Calculated properties

formula	space group	functional	remark	result
BaGdZn$_3$GaO$_7$	P6$_3$mc	r²SCAN	-	average Bader charge of Ba 1.61 e; average Bader charge of Gd 2.18 e; average Bader charge of Zn 1.26 e; average Bader charge of Ga 1.89 e; average Bader charge of O -1.35 e
Nd$_4$MgIr	F$\bar{4}$3m	r²SCAN	-	V/N 29.6 Å3/atom
triclinic RaMnP2O7	P-1	r2SCAN+U	-	electron effective mass m* 0.51 m0
monoclinic Sc4SiPTe2	P2/m	r²SCAN	-	V/N 22.5 Å3/atom
Rb3YNp2Te6	C2/m	r2SCAN+rVV10	-	magnitude of the Np spin magnetic moment with spin-orbit coupling 3.72 μ_B
Y$_5$Ag$_4$Al	P4/mmm	r²SCAN	-	average Bader charge of Y 1.55 e; average Bader charge of Ag -1.57 e; average Bader charge of Al -1.46 e
K$_2$Cr$_2$HAsO$_{10}$	P3$_2$	HSE06	-	calculated bandgap energy 4.39 eV
La$_6$Ge$_2$Bi$_3$Te	C2/m	r2SCAN+rVV10	-	closest La–Ge contact distance 3.09 Å; closest La–Bi contact distance 3.22 Å; closest La–Te contact distance 3.26 Å
tungsten oxide tetrafluoride	I4	r2SCAN+rVV10 shifted to the HSE06 gap	-	optical absorption edge at 1 μm⁻¹ (direct transitions only) 6.48 eV; calculated absorption edge offset above E$_g$ 0.18 eV; optical absorption edge at 10 μm⁻¹ (direct transitions only) 7.09 eV; direct absorption coefficient at 589 nm 0.00 per μm; photovoltaic efficiency limit of a 0.5 μm film from direct optical transitions 0.0 %
CaMg$_6$ZnO$_8$	P4/mmm	r2SCAN + SOC	-	SOC-induced valence-band spin splitting 0.00 meV; valence-band spin-splitting coefficient α 0.00 eV Å; conduction-band spin splitting 0.00 meV; spin-splitting coefficient α for conduction electrons 0.00 eV Å
Hf$_3$Zr$_3$FeGa$_2$	P$\bar{6}$2m	r²SCAN	-	absolute value of the nuclear quadrupole coupling constant of gallium 38.2 MHz; highest NQR transition frequency for Ga 19.1 MHz
AgMoO$_3$F	P2$_1$/m	r²SCAN	-	11 component of the elastic stiffness tensor in Voigt notation 126 GPa; 12 component of the elastic stiffness tensor in Voigt notation 65.0 GPa; 13 component of the elastic stiffness tensor in Voigt notation 41.4 GPa; 22 component of the elastic stiffness tensor in Voigt notation 208 GPa; 23 component of the elastic stiffness tensor in Voigt notation 54.1 GPa; 33 component of the elastic stiffness tensor in Voigt notation 74.8 GPa
Ba$_4$AgIn$_3$	P4/mmm	r²SCAN	-	worst-axis ρ$_{0λ}$ 44.7 ×10⁻¹⁶ Ω m²
CaMg$_2$Au$_2$In$_2$	R$\bar{3}$m	r²SCAN	metallic, and in good metals electrons carry most of the heat	K/μ 2.07; longitudinal sound velocity 3.42 km/s; v$_t$ 1.85 km/s; mean sound velocity v$_m$ 2.07 km/s; characteristic Debye temperature Θ 218 K; minimum lattice thermal conductivity 0.50 W/m-K
Cu$_2$Au$_8$Zn	C2/m	r²SCAN	-	electric field gradient V$_{zz}$ at Cu -0.68 ×10²¹ V/m²; electric field gradient asymmetry η at the copper nucleus 0.16; absolute value of the nuclear quadrupole coupling constant of copper 3.59 MHz; highest NQR transition frequency for Cu 1.80 MHz; electric field gradient V$_{zz}$ at Zn -2.28 ×10²¹ V/m²; electric field gradient asymmetry η at the zinc nucleus 0.43
Rb$_5$YO$_4$	Pmmn	r2SCAN+rVV10	-	a-axis hole mass m$_h$,a 2.7 m0; effective hole mass parallel to b 7.8 m0; hole effective mass along c 9.1 m0